Computed values

Crystal & Case & Functional & Remark & Shortest lattice parameter of the pseudocubic cell [Å] & Second-longest pseudocubic lattice parameter [Å] & Longest edge of the pseudocubic cell [Å] \\
\hline
antipolar Pbca-HfO2 with 6.25% of the host cations replaced by scandium and 1.56% of the oxygen sites left vacant to compensate & epitaxial constraint: polar phase (001), biaxial strain -3%, orientation of lowest energy for this phase, 1 SQS, Hf30Sc2O63 & r2SCAN+rVV10 & not checked against measurements & 4.868 & 5.067 & 5.262 \\
non-polar Pbcn phase of HfO2 with 6.25% of the cations replaced by In and 6.25% by Nb & zero external stress, random alloy modelled by one Hf28In2Nb2O64 SQS & DFT-PBEsol & not checked against measurements & 4.898 & 5.197 & 5.724 \\
orthorhombic antipolar ZrO2 (space group No. 61, Pbca) containing germanium on 6.25% of its cation sites & epitaxial constraint: polar phase (111), biaxial strain -2%, orientation of lowest energy for this phase, 1 SQS, Zr30Ge2O64 & DFT (LDA) & not checked against measurements & 4.947 & 4.986 & 5.166 \\
antipolar Pbca-Hf0.5Zr0.5O2 with 3.12% of the host cations replaced by calcium and 1.56% of the oxygen sites left vacant to compensate & epitaxial constraint: polar phase (001), biaxial strain -2%, orientation of lowest energy for this phase, 1 SQS, Zr16Hf15CaO63 & DFT (LDA) & not checked against measurements & 4.901 & 5.095 & 5.209 \\
vacancy-compensated antipolar Pbca-ZrO2 (6.25 cation% Y, 6.25 cation% Ga, 3.12% of O sites vacant) & zero external stress, random alloy modelled by one Zr28Y2Ga2O62 SQS & DFT-PBEsol & not checked against measurements & 5.053 & 5.099 & 5.198 \\
charge-compensated Al-doped tetragonal HfO2 (P42/nmc) with Al on 6.25% of cation sites and vacancies on 1.56% of O sites & epitaxial constraint: polar phase (111), biaxial strain +2%, orientation of lowest energy for this phase, 1 SQS, Hf30Al2O63 & DFT-r2SCAN & not checked against measurements; the tetragonal cell is distorted, and is tetragonal only on average & 5.077 & 5.084 & 5.251 \\
Gd-doped monoclinic ZrO2 (P21/c) with Gd on 12.5% of cation sites and charge-compensating vacancies on 3.12% of O sites & epitaxial constraint: polar phase (001), biaxial strain -2%, orientation of lowest energy for this phase, 1 SQS, Zr28Gd4O62 & DFT-r2SCAN & not checked against measurements & 5.019 & 5.203 & 5.439 \\
O-deficient Sc-doped monoclinic ZrO2 (P21/c), 6.25% of cations replaced by Sc, 1.56% of O sites vacant to balance the dopant and 3.12% more vacant and uncompensated & zero external stress, random alloy modelled by one Zr30Sc2O61 SQS & r2SCAN+rVV10 & not checked against measurements & 5.137 & 5.203 & 5.297 \\
non-polar orthorhombic HfO2 (space group Pbcn) & polar-phase (011) in-plane lattice, ε∥ = +3%, this phase in its lowest-energy epitaxial orientation & DFT-PBEsol & not checked against measurements & 4.798 & 5.385 & 5.661 \\
P21/c HfO2 co-doped with 3.12% Y on the cation sublattice and 1.56% F on the anion sublattice & zero external stress, random alloy modelled by one Hf31YO63F SQS & r2SCAN+rVV10 & not checked against measurements & 5.104 & 5.189 & 5.273 \\
charge-compensated Be-doped tetragonal ZrO2 (P42/nmc) with Be on 3.12% of cation sites and vacancies on 1.56% of O sites & epitaxial constraint: polar phase (001), biaxial strain -2%, orientation of lowest energy for this phase, 1 SQS, Zr31BeO63 & r2SCAN+rVV10 & not checked against measurements & 4.976 & 5.112 & 5.164 \\
charge-compensated Ca-doped tetragonal HfO2 (P42/nmc) with Ca on 3.12% of cation sites and vacancies on 1.56% of O sites & zero external stress, random alloy modelled by one Hf31CaO63 SQS & DFT-r2SCAN & not checked against measurements; the tetragonal cell has distorted in this method & 5.072 & 5.087 & 5.204 \\